Simulation summary

Calculations on the removal of one hydrogen atom from an isolated CH2FCF3 molecule to leave CF3CHF (parent molecule: 1,1,1,2-tetrafluoroethane) with ωB97M-V//ωB97X-D3(BJ) (remark: not checked against measurements) yield a BDE at 0 K of 4.30 eV. With r²SCAN-D4//ωB97X-D3(BJ), we obtain for the gas-phase dissociation ZrCl3(dmp) → ZrCl2(dmp) + Cl (dmp: 3-dimethylaminopropyl) (remark: not checked against measurements) a BDE at 0 K of 4.94 eV. Calculations on the gas-phase dissociation HfCl3(OEt) → HfCl3 + OEt with B2GP-PLYP-D3(BJ)//ωB97X-D3(BJ) (remark: not checked against measurements; a structure keeps a stray imaginary mode) yield a BDE at 0 K of 5.50 eV. With B2GP-PLYP-D3(BJ)//ωB97X-D3(BJ), we obtain for the gas-phase diatomic CuI dissociating to Cu + I (remark: not checked against measurements; includes a large, rough spin-orbit shift) a BDE at 0 K of 2.76 eV. With B2GP-PLYP-D3(BJ)//ωB97X-D3(BJ), we obtain for the gas-phase dissociation Co(CO)2(NO)(PH3) → Co(CO)2(PH3) + NO (remark: not checked against measurements; spin-contaminated) a BDE at 0 K of 1.95 eV. Calculations on the gas-phase dissociation AlMe2(NiPr2) → AlMe(NiPr2) + CH3 with r²SCAN-D4//ωB97X-D3(BJ) (remark: not checked against measurements) yield a BDE at 0 K of 3.25 eV. With PBE0-D3(BJ)//ωB97X-D3(BJ), we obtain for the gas-phase dissociation SiMe3(NEt2) → SiMe2(NEt2) + CH3 (remark: not checked against measurements) a BDE at 0 K of 3.70 eV. Calculations on the removal of one oxygen atom from an isolated TaO(NH2)2 molecule to leave Ta(NH2)2 with ωB97M-V//ωB97X-D3(BJ) (remark: not checked against measurements) yield a BDE at 0 K of 8.09 eV. Calculations on the gas-phase dissociation Ti(iPr)(OMe)3 → Ti(OMe)3 + iPr with B2GP-PLYP-D3(BJ)//ωB97X-D3(BJ) (remark: not checked against measurements) yield a BDE at 0 K of 2.21 eV. With r²SCAN-D4//ωB97X-D3(BJ), we obtain for the gas-phase dissociation BOBr → BO + Br (remark: not checked against measurements) a BDE at 0 K of 4.33 eV. With B2GP-PLYP-D3(BJ)//ωB97X-D3(BJ), we obtain for the gas-phase dissociation ZnMe(nBu) → Zn(nBu) + CH3 (remark: not checked against measurements) a BDE at 0 K of 3.03 eV. Calculations on the gas-phase diatomic RhI dissociating to Rh + I with ωB97M-V//ωB97X-D3(BJ) (remark: not checked against measurements; includes a large, rough spin-orbit shift; a ground state's spin is unsure; an atom's spin-orbit lowering may be too small) yield a BDE at 0 K of 2.74 eV. Calculations on the removal of OH from gaseous GeF(OH) to leave GeF with B2GP-PLYP-D3(BJ)//ωB97X-D3(BJ) (remark: not checked against measurements) yield a BDE at 0 K of 4.62 eV. With r²SCAN-D4//ωB97X-D3(BJ), we obtain for the gas-phase dissociation MoCpMe(CO) → MoMe(CO) + Cp (remark: not checked against measurements; a ground state's spin is unsure) a BDE at 0 K of 3.81 eV. With ωB97M-V//ωB97X-D3(BJ), we obtain for the gas-phase dissociation Ta(NtBu)(NEtMe)2 → Ta(NtBu)(NEtMe) + NEtMe (remark: not checked against measurements) a BDE at 0 K of 3.93 eV. Calculations on the gas-phase dissociation TiCp(NMe2) → Ti(NMe2) + Cp with ωB97M-V//ωB97X-D3(BJ) (remark: not checked against measurements; a ground state's spin is unsure) yield a BDE at 0 K of 4.37 eV.